DFT results

rev-vdW-DF2 run on rhombohedral GeSb2Se4 (space group R3m) finished: lattice constant a = 4.024 Å, lattice constant c = 39.00 Å, density = 5.758 g/cm³, mean distance to the nearest neighbour = 2.792 Å, mean spacing of the layers = 13.00 Å